Calculated properties

Crystal & Space group & Case & Functional & Remark & Result \\
\hline
TaVNi8 & Pmmm & - & SG4 & - & electronic DOS in a window of about ±0.2 eV centered on the Fermi energy 1.464 states/eV per atom \\
IrPd$_3$Ge$_4$ & C2/m, monoclinic & - & HSE06 & - & electronic DOS in a window of about ±0.2 eV centered on the Fermi energy 0.259 states/eV per atom \\
Hf4Fe2IrRh & P4/mmm & - & GGA-PBEsol & - & electronic DOS in a window of about ±0.2 eV centered on the Fermi energy 0.605 states/eV per atom; electron spin polarization in an energy window around E$_F$ 37.69 %; maximum local spin moment 1.172 Bohr magnetons \\
W$_6$MoTa & Cmmm, orthorhombic & - & LDA & doubtful & electronic DOS in a window of about ±0.2 eV centered on the Fermi energy 0.413 states/eV per atom \\
W$_3$ZrSi$_2$ & Fmm2, orthorhombic & in the unit cell of ZrTa$_3$Si$_2$ & SCAN & - & electronic DOS in a window of about ±0.2 eV centered on the Fermi energy 0.782 states/eV per atom \\
Mo4N3 & C2/m & - & BEEF-vdW & - & electronic DOS in a window of about ±0.2 eV centered on the Fermi energy 0.389 states/eV per atom \\
InSc$_2$S & R3m, rhombohedral & applied [0001]–[1-100] shear of +3.38% & WC & - & electronic DOS in a window of about ±0.2 eV centered on the Fermi energy 0.578 states/eV per atom; ⟨v$_F$⟩ 3.491 10⁵ m/s \\
RuCo$_3$Eu$_2$Si$_4$ & C222, orthorhombic & +3% uniaxial deformation along [010] & r²SCAN & - & electronic DOS in a window of about ±0.2 eV centered on the Fermi energy 0.829 states/eV per atom; electron spin polarization in an energy window around E$_F$ 57.24 %; maximum local spin moment 6.729 Bohr magnetons \\
In$_2$Zr$_6$N & P4/mmm, tetragonal & uniaxial strain ∥ [110]: +1%, transverse dimensions constant & GGA-PBEsol & - & electronic DOS in a window of about ±0.2 eV centered on the Fermi energy 1.011 states/eV per atom; energy relative to the unstrained structure 0.993 meV/atom; uniaxial normal stress (compression negative) 1.775 GPa \\
ReRbF$_6$ & Fm-3m, cubic & - & LDA & doubtful: the average over energy may be far from the value at the Fermi level itself, and can even change the other way & electronic DOS in a window of about ±0.2 eV centered on the Fermi energy 1.030 states/eV per atom \\
luzonite Cu$_3$AsS$_4$ & - & at 3 GPa & GGA-PBEsol & - & electronic DOS in a window of about ±0.2 eV centered on the Fermi energy 0.127 states/eV per atom \\
AlCo$_2$Si$_2$ & P-3m1, trigonal & -3% biaxial (0001) strain at constant perpendicular cell length & GGA-PBEsol & - & electronic DOS in a window of about ±0.2 eV centered on the Fermi energy 0.261 states/eV per atom; energy relative to the unstrained structure 32.35 meV/atom; mean biaxial stress (tension positive) -15.34 GPa \\
Nb$_3$Al & Immm, orthorhombic & in the unit cell of AlW$_3$ & r²SCAN & - & electronic DOS in a window of about ±0.2 eV centered on the Fermi energy 0.948 states/eV per atom; ⟨v$_F$⟩ 3.573 10⁵ m/s \\
Cu$_4$PtNb & F-43m, cubic & under biaxial strain of +1.2% in the (001) plane & BLYP & - & electronic DOS in a window of about ±0.2 eV centered on the Fermi energy 0.596 states/eV per atom \\
SnTa & I4/mmm, tetragonal & - & vdW-DF-cx & - & electronic DOS in a window of about ±0.2 eV centered on the Fermi energy 0.793 states/eV per atom; ⟨v$_F$⟩ 3.876 10⁵ m/s \\
AlMn & Pm-3m, cubic & - & GW (G₀W₀@PBE) & - & electronic DOS in a window of about ±0.2 eV centered on the Fermi energy 1.186 states/eV per atom; electron spin polarization in an energy window around E$_F$ -42.47 % \\
CaAuAg3 & I4mm & on the lattice of CaAuCd3 & LAK & - & electronic DOS in a window of about ±0.2 eV centered on the Fermi energy 0.388 states/eV per atom \\
PbAuSb & F-43m, cubic & - & AM05 & - & electronic DOS in a window of about ±0.2 eV centered on the Fermi energy 0.313 states/eV per atom; ⟨v$_F$⟩ 7.073 10⁵ m/s \\
CuNi$_6$Ir & P4/mmm, tetragonal & - & r²SCAN & - & electronic DOS in a window of about ±0.2 eV centered on the Fermi energy 0.881 states/eV per atom; electron spin polarization in an energy window around E$_F$ -56.24 %; maximum local spin moment 0.858 Bohr magnetons \\
NbZrRuN$_2$ & R3m, rhombohedral & -2% uniaxial deformation along [0001] & TM & - & electronic DOS in a window of about ±0.2 eV centered on the Fermi energy 0.589 states/eV per atom \\
InPt$_6$Sb & P4/mmm, tetragonal & - & HSE06 & - & electronic DOS in a window of about ±0.2 eV centered on the Fermi energy 0.261 states/eV per atom \\
Al$_2$Ca & R-3m, rhombohedral & in the unit cell of CaSn$_2$ & WC & - & electronic DOS in a window of about ±0.2 eV centered on the Fermi energy 1.060 states/eV per atom; ⟨v$_F$⟩ 4.016 10⁵ m/s \\
Zn4NiCuGa2 & P4/mmm & - & MGGAC & - & electronic DOS in a window of about ±0.2 eV centered on the Fermi energy 0.315 states/eV per atom \\
IrTi$_4$Zr & C2/m, monoclinic & under biaxial strain of +1.5% in the (001) plane & r²SCAN & - & electronic DOS in a window of about ±0.2 eV centered on the Fermi energy 0.967 states/eV per atom; energy relative to the unstrained structure 5.066 meV/atom; mean biaxial stress (tension positive) 3.542 GPa \\